First-principles data

According to mBEEF, PbSn4S5 (No. 166) (+2.4% uniaxial strain parallel to [0001]) has an energy relative to the unstrained structure of 2.298 meV per atom and a σ_uniaxial (tensile > 0) of 1.212 GPa.